Computed values

[HSE06 ΔSCF] Al2O3/Ge(001), added N atom (bonded to 3 Ge at 1.89 to 2.01 Å; 1.1 Å into the Ge from the interface) at a Ge dangling bond (backed by three Ge) with N in place of the Ge (charge 0; 1.1 Å into the Ge from the interface) in a stack (remark: atoms' shifts narrowly missed their lab check; one small model of the interface): core-level N 1s binding energy (from the valence band maximum of Ge, calibrated to one measured line) = 396.79 eV
[r2SCAN ΔSCF on r2SCAN+rVV10 geometries] Ru(0001)-(2×2) with 0.25 ML of O in hcp sites, N atom (in C8H20N2Si; bonded to 2 C and Si) of reacted SiH2(NEt2)2 (split into C8H20N2Si (on O and Ru) and 2 × H (on Ru)), adsorbed at an areal density of 0.57/nm² (remark: its lab check passed, but had no case like this; other products may be lower): core-level N 1s binding energy (from the Fermi level, calibrated to one measured line) = 397.81 eV
[HSE06 ΔSCF on r2SCAN+rVV10 geometries] β-Si3N4(0001) with 6.0 NH2 and 6.0 NH per nm², N atom (in C6H18N3Zr; bonded to 2 C and Zr; one of 2 alike) of the adsorbed product of the step N-Zr(NEtMe)3* + NH3 → N-Zr(NH2)(NEtMe)2* + HNEtMe (earlier: Zr(NEtMe)4 binds at N-H and loses NEtMe as HNEtMe), coverage 0.67 per nm² (remark: its lab check passed, but had no case like this; the product may have lower forms): core-level N 1s binding energy (from the vacuum level of the adsorbate-free surface, calibrated to one measured line) = 401.07 eV, core-level N 1s binding-energy shift (relative to the substrate's own line) = 0.63 eV
[RPBE ΔSCF on r2SCAN+rVV10 geometries] (111)-oriented TiN with one NH on every N site of the next growth layer, surface N atom (bonded to H and 3 Ti, and to B of the adsorbate; donating 2 H bonds to N; 0.2 Å above the adsorbate-free surface's top heavy atom) beside intact adsorbed BF3, adsorbed at an areal density of 1.08/nm² (remark: its lab check passed, but had no case like this; an idealized termination): core-level N 1s binding energy (from the Fermi level, calibrated to one measured line) = 397.12 eV, core-level N 1s binding-energy shift (relative to the substrate's own line) = -0.10 eV
[PBEsol ΔSCF on r2SCAN+rVV10 geometries] pristine Cu2O (111) facet, N atom (bonded to 2 C and Si) of intact adsorbed SiMe2(NMe2)2, adsorbed at an areal density of 0.81/nm² (remark: its lab check passed, but had no case like this; another termination may be more stable; the surface is metastable, as it has a lower form): core-level N 1s binding energy (from the vacuum level of the adsorbate-free surface, calibrated to one measured line) = 404.09 eV
[r2SCAN ΔSCF on r2SCAN+rVV10 geometries] dimerized Si(100) (2×1) with a monolayer of F, one on each dimer atom, N atom (in C2H8NSi; bonded to 2 C and Si) of reacted SiH3(NMe2) (split into C2H8FNSi (with F from the slab, with no bond to the surface) and H (on Si)), adsorbed at an areal density of 0.85/nm² (remark: its lab check passed, but had no case like this; other products may be lower): core-level N 1s binding energy (from the vacuum level of the adsorbate-free surface, calibrated to one measured line) = 404.36 eV
[r2SCAN ΔSCF on r2SCAN+rVV10 geometries] hydroxylated anatase TiO2 (001) facet with 4.7 singly coordinated OH groups per nm², N atom (in C8H20N2Ti; bonded to 2 C and Ti; one of 2 alike) of the adsorbed product of the step O-H* + O-Ti(NEt2)3* → (O)2Ti(NEt2)2* + HNEt2 (earlier: Ti(NEt2)4 binds at O-H and loses NEt2 as HNEt2), adsorbed at an areal density of 0.78/nm² (remark: its lab check passed, but had no case like this; the real surface's full reconstruction is left out; the product may have lower forms): core-level N 1s binding energy (from the vacuum level of the adsorbate-free surface, calibrated to one measured line) = 402.98 eV
[HSE06 ΔSCF on r2SCAN+rVV10 geometries] pristine GaN (10-10) facet, surface N atom (bonded to 3 Ga, and to F of the adsorbate; 0.1 Å below the adsorbate-free surface's top heavy atom) beside reacted SF6 (split into F3S (on N), F (on N) and 2 × F (on Ga)), adsorbed at an areal density of 1.01/nm² (remark: its lab check passed, but had no case like this; other products may be lower; less sure, as electrons probably drifted into a level that the hole pulls down): core-level N 1s binding energy (from the vacuum level of the adsorbate-free surface, calibrated to one measured line) = 404.57 eV, core-level N 1s binding-energy shift (relative to the substrate's own line) = 2.78 eV
[r2SCAN ΔSCF on r2SCAN+rVV10 geometries] hydroxylated α-cristobalite SiO2(101) (single silanols, 4.9 OH/nm²), N atom (in a molecule with no bond to the surface; bonded to 2 H and C; accepting an H bond from O, donating an H bond to O) of intact adsorbed MeNH2, adsorbed at an areal density of 0.61/nm² (remark: its lab check passed, but had no case like this): core-level N 1s binding energy (from the vacuum level of the adsorbate-free surface, calibrated to one measured line) = 405.57 eV
[HSE06 ΔSCF] amorphous Al2O3 on amorphous InGaZn4O7, added N atom (bonded to 1 O at 1.54 Å and 3 Al at 1.89 to 1.96 Å; 5.3 Å into the amorphous Al2O3 from the interface) at an O vacancy with added N (charge +1; 5.3 Å into the amorphous Al2O3 from the interface) in a stack (remark: atoms' shifts narrowly missed their lab check; one small model of the interface): core-level N 1s binding energy (on a scale that puts the mean O 1s line of the amorphous Al2O3 at 531 eV, calibrated to one measured line of each element) = 399.26 eV
[PBEsol ΔSCF on r2SCAN+rVV10 geometries] (-111)-oriented monoclinic HfO2 after surface hydroxylation (2.3 × 10¹⁴ terminal and 2.3 × 10¹⁴ bridging OH groups/cm²), N atom (bonded to 2 C and Si, and to Hf of the surface) of intact adsorbed SiH2(NMe2)2, adsorbed at an areal density of 0.76/nm² (remark: its lab check passed, but had no case like this; a bond of the surface opens): core-level N 1s binding energy (from the vacuum level of the adsorbate-free surface, calibrated to one measured line) = 403.92 eV
[RPBE ΔSCF on r2SCAN+rVV10 geometries] bare NiSi(010), in the setting Pnma, whose b is the shortest axis, N atom (in C6H18N3Sn; bonded to 2 C and Sn, and to Si of the surface; N-C 1.49 Å, N-Sn 2.30 Å, N-surface Si 1.89 Å) of reacted Sn(NMe2)4 (split into C6H18N3Sn (on Ni and Si) and C2H6N (on Si)), coverage 0.44 per nm² (remark: its lab check passed, but had no case like this; the thin slab distorts; the surface is metastable, as it has a lower form; other products may be lower): core-level N 1s binding energy (from the Fermi level, calibrated to one measured line) = 399.42 eV
[r2SCAN ΔSCF on r2SCAN+rVV10 geometries] OH-terminated amorphous Al2O3 (7.2 OH nm⁻²), N atom (in C11H24N3Zr; bonded to H, 2 C and Zr; donating an H bond to O) of reacted ZrCp(NMe2)3 (turned into C11H24N3Zr (with H from the slab, on O)), adsorbed at an areal density of 0.45/nm² (remark: its lab check passed, but had no case like this; one small patch, and a learned potential made the glass; the surface is metastable, as it has a lower form; other products may be lower): core-level N 1s binding energy (from the vacuum level of the adsorbate-free surface, calibrated to one measured line) = 404.78 eV
[PBEsol ΔSCF on r2SCAN+rVV10 geometries] pristine AlN (10-10) facet, surface N atom (bonded to 3 Al, and to Al of the adsorbate; level with the adsorbate-free surface's top heavy atom; one of 2 alike) beside reacted AlEt3 (split into C4H10Al (on Al and N) and C2H5 (on Al)), adsorbed at an areal density of 1.08/nm² (remark: its lab check passed, but had no case like this; other products may be lower): core-level N 1s binding energy (from the vacuum level of the adsorbate-free surface, calibrated to one measured line) = 401.28 eV, core-level N 1s binding-energy shift (relative to the substrate's own line) = -0.07 eV
[PBEsol ΔSCF on r2SCAN+rVV10 geometries] hydroxylated bixbyite In2O3(111), with 3.4 bridging OH per nm², N atom (in C4H12NSi; bonded to 2 C and Si, and to In of the surface) of the adsorbed product of the step O-H* + SiH2(NEt2)2 → O-SiH2(NEt2)* + HNEt2, coverage 0.56 per nm² (remark: its lab check passed, but had no case like this; the product may have lower forms): core-level N 1s binding energy (from the vacuum level of the adsorbate-free surface, calibrated to one measured line) = 403.22 eV
[HSE06 ΔSCF on r2SCAN+rVV10 geometries] hydroxylated w-ZnO(10-10), 3.0 OH_t + 3.0 OH_b + 3.0 H2O per nm², N atom (in C8H25HfN4; bonded to H, 2 C and Hf; donating an H bond to O) of reacted Hf(NMe2)4 (turned into C8H25HfN4 (with H from the slab, on O)), adsorbed at an areal density of 0.75/nm² (remark: its lab check passed, but had no case like this; other products may be lower): core-level N 1s binding energy (from the vacuum level of the adsorbate-free surface, calibrated to one measured line) = 404.26 eV
[r2SCAN ΔSCF on r2SCAN+rVV10 geometries] bare Cu(100) surface, N atom (in NH2; bonded to 2 H, and to 2 Cu of the surface; one of 2 alike) of the adsorbed product of the step N2H4 → NH2* + NH2* (N2H4 dissociates at its N-N bond), adsorbed at an areal density of 0.99/nm² (remark: the product may have lower forms): core-level N 1s binding energy (from the Fermi level, calibrated to one measured line) = 397.61 eV
[PBEsol ΔSCF on HSE06 geometries] N-incorporated SiO2 on the polar surfaces of 4H-SiC, N atom (bonded to 3 Si at 1.71 to 1.89 Å; 2.4 Å from the defect's centre; 1.1 Å into the amorphous SiO2 from the interface at the Si face (0001) of 4H-SiC) at interstitial H (charge -1; 2.1 Å into the amorphous SiO2 from the interface at the Si face (0001) of 4H-SiC) in a stack (remark: atoms' shifts narrowly missed their lab check; one small model of the interface): core-level N 1s binding energy (from the valence band maximum of 4H-SiC, calibrated to one measured line) = 395.19 eV
[HSE06 ΔSCF on r2SCAN+rVV10 geometries] clean diamond C(100)(2×1), symmetric-dimer reconstruction, N atom (bonded to 2 C) of intact adsorbed pyridine, adsorbed at an areal density of 0.99/nm² (remark: less sure, as electrons probably drifted into a level that the hole pulls down): core-level N 1s binding energy (from the vacuum level of the adsorbate-free surface, calibrated to one measured line) = 403.86 eV
[HSE06 ΔSCF on r2SCAN+rVV10 geometries] dimerized Ge(100) (2×1) with a monolayer of H, one on each dimer atom, N atom (in C9H17N2Zr; bonded to 2 C and Zr; one of 2 alike) of the adsorbed product of the step Ge-H* + ZrCp(NMe2)3 → Ge-Zr(C5H5)(NMe2)2* + HNMe2, adsorbed at an areal density of 0.78/nm² (remark: its lab check passed, but had no case like this; the product may have lower forms): core-level N 1s binding energy (from the vacuum level of the adsorbate-free surface, calibrated to one measured line) = 402.68 eV
[RPBE ΔSCF on r2SCAN+rVV10 geometries] bare Mo(110) surface, N atom (bonded to 2 C and Hf, and to Mo of the surface; one of 3 alike) of intact adsorbed Hf(NEt2)4, adsorbed at an areal density of 0.65/nm² (remark: its lab check passed, but had no case like this): core-level N 1s binding energy (from the Fermi level, calibrated to one measured line) = 398.64 eV
[HSE06 ΔSCF on r2SCAN+rVV10 geometries] (OH + H)/Si0.5Ge0.5(100) (Si–OH and Ge–H on each dimer, alternate sides of the row), N atom (in C11H24N3Zr; bonded to H, 2 C and Zr) of reacted ZrCp(NMe2)3 (turned into C11H24N3Zr (with H from the slab, on O)), adsorbed at an areal density of 0.82/nm² (remark: its lab check passed, but had no case like this; one random arrangement of the alloy; other products may be lower): core-level N 1s binding energy (from the vacuum level of the adsorbate-free surface, calibrated to one measured line) = 404.51 eV
[r2SCAN ΔSCF] slab of orthorhombic Hf0.5Zr0.5O2 between the (001) faces of two tungsten electrodes, with a further 6.0 O atoms per square nanometre, added N atom (bonded to 4 W at 1.93 to 2.20 Å; in the electrode's outer plane that the polarization points towards) at N on O's site (in the electrode's outer plane that the polarization points towards) in a stack (remark: atoms' shifts narrowly missed their lab check; one small model of the interface; the stack has a lower, rebuilt form; includes a wider rearrangement of the stack; atoms move off their sites; the oxide's binding energies are probably too high): core-level N 1s binding energy (from the Fermi level, calibrated to one measured line) = 397.51 eV
[LAK ΔSCF on r2SCAN geometries] monoclinic HfO2(001) between TaN(001) electrodes, N atom (bonded to 5 Ta at 2.06 to 2.21 Å; 2.4 Å from the defect's centre; 2.1 Å into the electrode from the electrode's outer plane) at interstitial O (3.4 Å into the electrode from the electrode's outer plane) in a stack (remark: atoms' shifts narrowly missed their lab check; one small model of the interface; the stack has a lower, rebuilt form; includes a wider rearrangement of the stack): core-level N 1s binding energy (from the Fermi level, calibrated to one measured line) = 397.46 eV, core-level N 1s binding-energy shift (relative to the mean line inside the electrode without the defect) = -0.18 eV